Simulation summary

- CaMn2Sb2 (calcium manganese antimonide) in No. 164: DFT (PBEsol) (remark: not the ground state) density 5.683 g/cm³, mean distance to the nearest neighbour 2.702 Å, mean distance from the Sb site to its 4 nearest neighbours 2.609 Å